Calculated properties

cubic ordered Ba₀.₅Ca₀.₅Sc₂O₄ in F-43m, cubic was studied in rigid-ion Morse (force field) (remark: without LO-TO splitting), where its highest zone-center phonon frequency equals 825 cm-1.

triclinic C₁₇H₁₀N₅O₈Se₄ in P-1, triclinic was studied in rVV10, where its density equals 2.283 g/cm³, its mean distance to the nearest neighbour equals 1.253 Å, its lattice constant a equals 9.383 Å, its lattice constant b equals 11.13 Å, its lattice constant c equals 11.80 Å and its mean distance from the Se site to its 2 nearest neighbours equals 1.896 Å.

Within r²SCAN, monoclinic ordered CdS₀.₂Se₀.₂Te₀.₆ in Cm, monoclinic (+3% biaxial strain in the (001) plane) is found to have an energy relative to the unstrained cell of 7.287 meV/atom and a mean in-plane stress, positive in tension of 1.265 GPa.

Within PBEsol+DMFT, monoclinic CoTi₂Te₄ in C2/m, monoclinic is found to have a largest lasting moment of a d shell in the paramagnet of 0.536 μB, a largest instantaneous moment of a d shell of 1.647 μB and a mass enhancement of the quasiparticles of 1.563.

Within PBEsol, PbZn5S6 in P3m1 is found to have a formation energy of -0.7 eV/atom.

Within PBEsol, Sc3YN2 in P63/mmc is found to have a density of states within about 0.4 eV of the Fermi level of 0.708 states/eV per atom.

Pb2FeMoO6 in Fm-3m was studied in r²SCAN, where its formation energy equals -1.7 eV/atom.

Within MGGAC, trigonal Zr₂TiSe₃Te₃ in P3m1, trigonal (at 1.5 GPa) is found to have a density of states within about 0.2 eV of the Fermi level of 0.207 states/eV per atom.

Within PET-OMAD-S (machine-learned potential), tetragonal Ag₇Al in I4/mmm, tetragonal is found to have a formation energy of 0.0 eV/atom.

tetragonal ordered Hg₀.₂₅Zn₀.₇₅Se in I-42m, tetragonal was studied in HSE06, where its theoretical band gap equals 1.6 eV.

Within BEEF-vdW, orthorhombic Cu₂GeSe₃ in Fdd2, orthorhombic (at 6 GPa) is found to have a density of states within about 0.4 eV of the Fermi level of 0.111 states/eV per atom.

Within LDA, cubic Ta₆NiAl in Pm-3, cubic is found to have a density of states within about 0.2 eV of the Fermi level of 1.386 states/eV per atom.